DFT results

According to HSE06, RbZnRuBr6 (P312) has a computed E_g^dir of 1.78 eV.